Compound & Space group & Functional & Closest Zr–N contact distance [Å] & Closest La–N contact distance [Å] & Closest Ba–N contact distance [Å] \\
\hline
Ba1 La1 N3 Zr1 & P2$_1$/m & r2SCAN & 2.09 & 2.52 & 2.84 \\